Computed values

Sb2Te3 (space group R-3m), tetradymite structure, in tension along [10-10], other stresses relaxed
functional: r2SCAN+rVV10
Young's modulus E in the linear elastic regime: 57 GPa